Computed values

Within DFT (r2SCAN), Nb2CGe MAX phase [P63/mmc] is found to have a lowest zone-centre optic mode frequency (negative when imaginary) of 104.4 cm⁻¹.